Calculated properties

amorphous InGaZnO4 (cooled at 3 K/ps), Zn atom (bonded to 4 O; 3.22 Å from the defect) at an O vacancy holding one H (charge -1; as H on metal; the missing O was bonded to 2 In and 1 Ga; nearest metals Ga at 1.5 Å, In at 1.8 Å, In at 2.3 Å, Zn at 3.1 Å and Zn at 3.2 Å)
functional: r²SCAN
remark: not checked against measurements; a learned potential made the glass; it may ionize in a larger cell; metals trap two of the electrons, and in HSE06 such forms are almost never as stable as charge +1; without the cell's charged background, about 0.2 eV higher per unit of positive charge; with the core hole its sign may differ
initial-state ΔBE(Zn 1s) vs. the Zn mean in the defect-free film: 0.09 eV
Zn 1s BE shift (initial state only, same atom, defective minus pristine): -0.19 eV